Calculated properties

- CdC₁₀N₂H₈I₂ (Cmmm), valence-band holes: r2SCAN with spin–orbit coupling thermopower at 600 K for a doping level of 1e+18 cm⁻³ 651 μV K⁻¹, thermopower at 600 K for a doping level of 1e+19 cm⁻³ 452 μV K⁻¹, thermopower at 600 K for a doping level of 1e+20 cm⁻³ 252 μV K⁻¹, thermopower at 600 K for a doping level of 1e+21 cm⁻³ 38 μV K⁻¹
- AgInTeSe (I2₁2₁2₁), electrons as charge carriers: r2SCAN with spin–orbit coupling (remark: The undoped crystal's own electrons and holes change the coefficient by 10 μV/K or more up to 10¹⁸ per cm³ at 900 K, and the second set's often at heavier doping and lower temperature too. Those values hang on the gap, and on giving electrons and holes the same relaxation time. r2SCAN usually makes a gap too narrow. HSE06 gives these bands a gap of 0.81 eV) thermopower at 600 K for a doping level of 1e+18 cm⁻³ -242 μV K⁻¹, thermopower at 600 K for a doping level of 1e+19 cm⁻³ -105 μV K⁻¹
- Sr₂Ti₃O₈ (strontium titanium oxide) (C2/m), electrons as charge carriers: r2SCAN with spin–orbit coupling thermopower at 600 K for a doping level of 1e+18 cm⁻³ -780 μV K⁻¹, thermopower at 600 K for a doping level of 1e+19 cm⁻³ -582 μV K⁻¹, thermopower at 600 K for a doping level of 1e+20 cm⁻³ -384 μV K⁻¹, thermopower at 600 K for a doping level of 1e+21 cm⁻³ -191 μV K⁻¹
- wurtzite BeO (P6₃mc), electrons as charge carriers: r2SCAN with spin–orbit coupling thermopower at 600 K for a doping level of 1e+18 cm⁻³ -516 μV K⁻¹, thermopower at 600 K for a doping level of 1e+19 cm⁻³ -320 μV K⁻¹, thermopower at 600 K for a doping level of 1e+20 cm⁻³ -141 μV K⁻¹
- β-quartz-type BeF₂, valence-band holes: HSE06 with spin–orbit coupling (remark: The holes are so heavy that they may hop rather than move in bands, which the calculation assumes) thermopower at 600 K for a doping level of 1e+18 cm⁻³ 894 μV K⁻¹, thermopower at 600 K for a doping level of 1e+19 cm⁻³ 695 μV K⁻¹, thermopower at 600 K for a doping level of 1e+20 cm⁻³ 497 μV K⁻¹, thermopower at 600 K for a doping level of 1e+21 cm⁻³ 298 μV K⁻¹
- SrWO4 (P4/nbm), holes: HSE06 with spin–orbit coupling thermopower at 600 K for a doping level of 1e+18 cm⁻³ 853 μV K⁻¹, thermopower at 600 K for a doping level of 1e+19 cm⁻³ 655 μV K⁻¹, thermopower at 600 K for a doping level of 1e+20 cm⁻³ 456 μV K⁻¹, thermopower at 600 K for a doping level of 1e+21 cm⁻³ 258 μV K⁻¹
- Os-Al compound OsAl₂ (I4/mmm), valence-band holes: r2SCAN with spin–orbit coupling (remark: The undoped crystal's own electrons and holes change the coefficient by 10 μV/K or more up to 10¹⁸ per cm³ at 600 K and up to 10¹⁹ at 900 K, and the second set's often at heavier doping and lower temperature too. Those values hang on the gap, and on giving electrons and holes the same relaxation time. HSE06 gives these bands a gap of 1.05 eV) thermopower at 600 K for a doping level of 1e+18 cm⁻³ 427 μV K⁻¹, thermopower at 600 K for a doping level of 1e+19 cm⁻³ 345 μV K⁻¹, thermopower at 600 K for a doping level of 1e+20 cm⁻³ 168 μV K⁻¹, thermopower at 600 K for a doping level of 1e+21 cm⁻³ 81 μV K⁻¹
- Hf₂Ru₃Sb₂ (hafnium ruthenium antimonide) (R3m), valence-band holes: r2SCAN with spin–orbit coupling (remark: The undoped crystal's own electrons and holes change the coefficient by 10 μV/K or more up to 10¹⁸ per cm³ at 600 K and up to 10¹⁹ at 900 K, and the second set's often at heavier doping and lower temperature too. Those values hang on the gap, and on giving electrons and holes the same relaxation time. HSE06 gives these bands a gap of 1.05 eV) thermopower at 600 K for a doping level of 1e+18 cm⁻³ 519 μV K⁻¹, thermopower at 600 K for a doping level of 1e+19 cm⁻³ 369 μV K⁻¹, thermopower at 600 K for a doping level of 1e+20 cm⁻³ 188 μV K⁻¹, thermopower at 600 K for a doping level of 1e+21 cm⁻³ 63 μV K⁻¹
- SrMg2As2 (P-3m1), electrons: HSE06 with spin–orbit coupling thermopower at 600 K for a doping level of 1e+18 cm⁻³ -616 μV K⁻¹, thermopower at 600 K for a doping level of 1e+19 cm⁻³ -418 μV K⁻¹, thermopower at 600 K for a doping level of 1e+20 cm⁻³ -225 μV K⁻¹, thermopower at 600 K for a doping level of 1e+21 cm⁻³ -69 μV K⁻¹
- GaPO₃S (P1), electrons as charge carriers: HSE06 with spin–orbit coupling thermopower at 600 K for a doping level of 1e+18 cm⁻³ -493 μV K⁻¹, thermopower at 600 K for a doping level of 1e+19 cm⁻³ -297 μV K⁻¹, thermopower at 600 K for a doping level of 1e+20 cm⁻³ -124 μV K⁻¹
- Zn₂Ti₃O₈ (zinc titanium oxide) (C2/m), valence-band holes: r2SCAN with spin–orbit coupling thermopower at 600 K for a doping level of 1e+18 cm⁻³ 779 μV K⁻¹, thermopower at 600 K for a doping level of 1e+19 cm⁻³ 580 μV K⁻¹, thermopower at 600 K for a doping level of 1e+20 cm⁻³ 383 μV K⁻¹, thermopower at 600 K for a doping level of 1e+21 cm⁻³ 190 μV K⁻¹
- Ag₂SnSe₂S (Cmc2₁), electrons as charge carriers: r2SCAN with spin–orbit coupling (remark: The undoped crystal's own electrons and holes change the coefficient by 10 μV/K or more up to 10¹⁸ per cm³ at 600 K and up to 10¹⁹ at 900 K, and the second set's often at heavier doping and lower temperature too. Those values hang on the gap, and on giving electrons and holes the same relaxation time. r2SCAN usually makes a gap too narrow. HSE06 gives these bands a gap of 0.80 eV) thermopower at 600 K for a doping level of 1e+18 cm⁻³ -183 μV K⁻¹, thermopower at 600 K for a doping level of 1e+19 cm⁻³ -119 μV K⁻¹, thermopower at 600 K for a doping level of 1e+20 cm⁻³ -45 μV K⁻¹